DFT results

At the binary-encounter-Bethe (BEB) theory on Hartree-Fock orbitals with an ωB97M-V threshold level, gaseous AuCl(CO) (name: carbonylchlorogold) (remark: not checked against measurements; Hartree-Fock's electronic state may differ from DFT's) shows an electron-impact ionization rate coefficient (Maxwellian electrons, kT = 2 eV) of 2.5e-16 m³/s, an electron-impact ionization rate coefficient (Maxwellian electrons, kT = 3 eV) of 2.1e-15 m³/s, an electron-impact ionization rate coefficient (Maxwellian electrons, kT = 5 eV) of 1.4e-14 m³/s and an electron-impact ionization rate coefficient (Maxwellian electrons, kT = 10 eV) of 7.3e-14 m³/s.
At the binary-encounter-Bethe (BEB) theory on Hartree-Fock orbitals with an ωB97M-V threshold level, gaseous LaCl3(NCMe) (name: (acetonitrile)trichlorolanthanum) (remark: not checked against measurements; Hartree-Fock's electronic state may differ from DFT's) shows an electron-impact ionization rate coefficient (Maxwellian electrons, kT = 2 eV) of 5.4e-16 m³/s, an electron-impact ionization rate coefficient (Maxwellian electrons, kT = 3 eV) of 4.6e-15 m³/s, an electron-impact ionization rate coefficient (Maxwellian electrons, kT = 5 eV) of 3e-14 m³/s and an electron-impact ionization rate coefficient (Maxwellian electrons, kT = 10 eV) of 1.5e-13 m³/s.
At the binary-encounter-Bethe (BEB) theory on Hartree-Fock orbitals with an ωB97M-V threshold level, gaseous Mo(O)Me (name: methyloxomolybdenum) (remark: not checked against measurements; Hartree-Fock's electronic state may differ from DFT's) shows an electron-impact ionization rate coefficient (Maxwellian electrons, kT = 2 eV) of 4.1e-16 m³/s, an electron-impact ionization rate coefficient (Maxwellian electrons, kT = 3 eV) of 2.6e-15 m³/s, an electron-impact ionization rate coefficient (Maxwellian electrons, kT = 5 eV) of 1.4e-14 m³/s and an electron-impact ionization rate coefficient (Maxwellian electrons, kT = 10 eV) of 6.7e-14 m³/s.
At the binary-encounter-Bethe (BEB) theory on Hartree-Fock orbitals with an ωB97M-V threshold level, gaseous Ru(CO)2(CNMe) (name: dicarbonyl(methyl isocyanide)ruthenium) (remark: not checked against measurements; Hartree-Fock's electronic state may differ from DFT's) shows an electron-impact ionization rate coefficient (Maxwellian electrons, kT = 2 eV) of 1.4e-15 m³/s, an electron-impact ionization rate coefficient (Maxwellian electrons, kT = 3 eV) of 6.7e-15 m³/s, an electron-impact ionization rate coefficient (Maxwellian electrons, kT = 5 eV) of 3.1e-14 m³/s and an electron-impact ionization rate coefficient (Maxwellian electrons, kT = 10 eV) of 1.3e-13 m³/s.
At the binary-encounter-Bethe (BEB) theory on Hartree-Fock orbitals with an ωB97M-V threshold level, gaseous CoS (name: cobalt monosulfide) (remark: not checked against measurements; Hartree-Fock's electronic state may differ from DFT's) shows an electron-impact ionization rate coefficient (Maxwellian electrons, kT = 2 eV) of 4.2e-16 m³/s, an electron-impact ionization rate coefficient (Maxwellian electrons, kT = 3 eV) of 2.7e-15 m³/s, an electron-impact ionization rate coefficient (Maxwellian electrons, kT = 5 eV) of 1.4e-14 m³/s and an electron-impact ionization rate coefficient (Maxwellian electrons, kT = 10 eV) of 5.9e-14 m³/s.
At the binary-encounter-Bethe (BEB) theory on Hartree-Fock orbitals with an ωB97M-V threshold level, gaseous VOF2 (name: difluorooxovanadium) (remark: not checked against measurements; its ionization threshold is unsure; Hartree-Fock's electronic state may differ from DFT's) shows an electron-impact ionization rate coefficient (Maxwellian electrons, kT = 2 eV) of 2.2e-17 m³/s, an electron-impact ionization rate coefficient (Maxwellian electrons, kT = 3 eV) of 2.8e-16 m³/s, an electron-impact ionization rate coefficient (Maxwellian electrons, kT = 5 eV) of 3e-15 m³/s and an electron-impact ionization rate coefficient (Maxwellian electrons, kT = 10 eV) of 2.4e-14 m³/s.
According to binary-encounter-Bethe (BEB) theory on Hartree-Fock orbitals with an ωB97M-V threshold, gaseous AlCl(OEt) (name: chloro(ethoxo)aluminium) (remark: not checked against measurements) has an electron-impact ionization rate coefficient (Maxwellian electrons, kT = 2 eV) of 3.7e-16 m³/s, an electron-impact ionization rate coefficient (Maxwellian electrons, kT = 3 eV) of 2.7e-15 m³/s, an electron-impact ionization rate coefficient (Maxwellian electrons, kT = 5 eV) of 1.7e-14 m³/s and an electron-impact ionization rate coefficient (Maxwellian electrons, kT = 10 eV) of 8.7e-14 m³/s.
According to binary-encounter-Bethe (BEB) theory on Hartree-Fock orbitals with an ωB97M-V threshold, gaseous Ir(CO)(PH3) (name: carbonyl(phosphine)iridium) (remark: not checked against measurements; Hartree-Fock's electronic state may differ from DFT's) has an electron-impact ionization rate coefficient (Maxwellian electrons, kT = 2 eV) of 7.6e-16 m³/s, an electron-impact ionization rate coefficient (Maxwellian electrons, kT = 3 eV) of 4.7e-15 m³/s, an electron-impact ionization rate coefficient (Maxwellian electrons, kT = 5 eV) of 2.4e-14 m³/s and an electron-impact ionization rate coefficient (Maxwellian electrons, kT = 10 eV) of 1.1e-13 m³/s.